Computed values

Compound, Space group, Method, Calculated energy gap [eV]
KTe, Pbam, HISS+SOC, 1.70